Crystal & Space group & Case & Method & Remark & Strain normal to the (100) plane [%] \\
\hline
CuZnCr$_{4}$O$_{8}$ & I$\bar{4}$m2, No. 119 & under biaxial strain of +2.4% in the (100) plane & GGA-PBEsol & doubtful & -2.264 \\